DFT results

Within r²SCAN + spin-orbit coupling, n-type conduction in orthorhombic C₈H₈Cl₂N₄Zn (Ccce, orthorhombic) is found to have a Seebeck coefficient at 300 K (doping 1e+18 per cm³) of -660 μV/K, a Seebeck coefficient at 300 K (doping 1e+19 per cm³) of -462 μV/K, a Seebeck coefficient at 300 K (doping 1e+20 per cm³) of -268 μV/K and a Seebeck coefficient at 300 K (doping 1e+21 per cm³) of -99 μV/K.
The Cu 2p core level of Cu2ZnSiS4 (Pmn21) (reference: copper, in space group 225) was studied in r²SCAN, where its binding energy from the valence band top equals 932.43 eV, its binding energy shift equals -0.27 eV, its initial state part of the shift equals -1.39 eV and its screening part of the shift equals 1.13 eV.